Calculated properties

Within vdW-DF2, BiK₂RbCs₃As (P3m1, #156) is found to have a volume of 51.9 Å³/atom. Within MACE-MPA-0 (machine-learned potential), B₅PAs₃Sb (R3m, #160) is found to have a lowest optical phonon at the zone centre (negative if imaginary) of 69.24 cm⁻¹. Within PET-OMat-S (machine-learned potential), Sn₂PdLa (P4/nmm, #129) is found to have an energy of formation of -0.68 eV/atom. spinel ZnGa2O4 (Fd-3m) was studied in RS-DDH, where its theoretical smallest direct gap equals 5.146 eV.